- gaseous Co(CO)2(NO)(thf), name: dicarbonyl(nitrosyl)(tetrahydrofuran)cobalt: G0W0@ωB97X-D3(BJ)//ωB97X-D3(BJ) (remark: not checked against measurements; spin-contaminated) binding energy of occupied level 31 (counted from the highest, with levels of like energy grouped) 20.4 eV, binding energy of occupied level 32 (counted from the highest, with levels of like energy grouped) 20.8 eV, binding energy of occupied level 33 (counted from the highest, with levels of like energy grouped) 21.6 eV, binding energy of occupied level 34 (counted from the highest, with levels of like energy grouped) 24.5 eV, binding energy of occupied level 35 (counted from the highest, with levels of like energy grouped) 25.5 eV, binding energy of occupied level 36 (counted from the highest, with levels of like energy grouped) 32.8 eV
- gaseous Ru(acac)2(CO)2, name: bis(acetylacetonato)dicarbonylruthenium: G0W0@ωB97X-D3(BJ)//ωB97X-D3(BJ) (remark: not checked against measurements) binding energy of occupied level 31 (counted from the highest, with levels of like energy grouped) 22.5 eV, binding energy of occupied level 32 (counted from the highest, with levels of like energy grouped) 23.8 eV, binding energy of occupied level 33 (counted from the highest, with levels of like energy grouped) 24.5 eV, binding energy of occupied level 34 (counted from the highest, with levels of like energy grouped) 31.3 eV, binding energy of occupied level 35 (counted from the highest, with levels of like energy grouped) 34.6 eV
- gaseous Al(acac)2, name: bis(acetylacetonato)aluminium: G0W0@ωB97X-D3(BJ)//ωB97X-D3(BJ) (remark: not checked against measurements) binding energy of occupied level 31 (counted from the highest, with levels of like energy grouped) 17.3 eV, binding energy of occupied level 32 (counted from the highest, with levels of like energy grouped) 17.9 eV, binding energy of occupied level 33 (counted from the highest, with levels of like energy grouped) 18.3 eV, binding energy of occupied level 34 (counted from the highest, with levels of like energy grouped) 18.7 eV, binding energy of occupied level 35 (counted from the highest, with levels of like energy grouped) 19.6 eV, binding energy of occupied level 36 (counted from the highest, with levels of like energy grouped) 20.4 eV
- gaseous Ni(dmap), name: (1-dimethylamino-2-propoxo)nickel: G0W0@ωB97X-D3(BJ)//ωB97X-D3(BJ) (remark: not checked against measurements) binding energy of occupied level 31 (counted from the highest, with levels of like energy grouped) 23.7 eV, binding energy of occupied level 32 (counted from the highest, with levels of like energy grouped) 28.2 eV, binding energy of occupied level 33 (counted from the highest, with levels of like energy grouped) 29.4 eV